Simulation summary

Compound, Space group, Functional, Direct absorption onset at α = 1 μm⁻¹ [eV], Theoretical absorption edge offset above Eg [eV], Direct absorption onset at α = 10 μm⁻¹ [eV], Direct absorption coefficient at 589 nm [per μm], Maximum theoretical PV efficiency for a 0.5-micrometer-thick absorber (direct absorption only) [%]
Ra2SrNpO6, P2_1/c, r2SCAN shifted to the HSE06 gap, 5.21, 0.85, 5.35, 0.00, 0.0
SrPtWO6, P312, r2SCAN shifted to the HSE06 gap + spin-orbit coupling, 3.37, 0.22, 3.69, 0.00, 1.9
FrNa2F3, I4/mmm, r2SCAN shifted to the HSE06 gap, 7.53, 0.22, 8.35, 0.00, 0.0
TlNiInF6, P312, r2SCAN+U shifted to the HSE06 gap, 5.47, 0.38, 5.68, 0.00, 0.0
Bi(SeO3)Cl, Pnma, r2SCAN shifted to the HSE06 gap + spin-orbit coupling, 4.21, 0.14, 4.35, 0.00, 0.0
CaGa2O4, Pbcm, r2SCAN shifted to the HSE06 gap, 4.33, 0.06, 5.19, 0.00, 0.0
monoclinic wolframite-type cupric tungstate, -, r2SCAN shifted to the HSE06 gap, 3.54, 0.18, 3.60, 0.00, 1.1
C9H6O2, P-1, r2SCAN+rVV10 shifted to the HSE06 gap, 3.64, 0.06, 3.81, 0.00, 0.7
CH7F5N4Zr, Pnma, r2SCAN+rVV10 shifted to the HSE06 gap, 6.40, 0.29, 7.46, 0.00, 0.0
Rb4GeSe4, P4_2/nmc, r2SCAN+rVV10 shifted to the HSE06 gap, 3.16, 0.32, 3.55, 0.00, 3.7
MnVCl4, Imma, r2SCAN+U shifted to the HSE06 gap, 4.10, 0.22, 5.53, 0.00, 0.0
C2H12F6N2O6P2U2, P-1, r2SCAN+rVV10 shifted to the HSE06 gap, 3.44, 0.06, 6.65, 0.00, 1.2